Calculated properties

an O vacancy near the interface of amorphous Al2O3 on ZnO(11-20), 5.5 Å into the ZnO from interface 1, at a site bonded to 4 Zn, Fermi level at the VBM of ZnO, against O2 molecules
functional: HISS
remark: one site in one model; not checked against measurements
formation energy (charge +2): -0.07 eV
formation energy (charge +1): 2.40 eV
formation energy (charge 0): 4.39 eV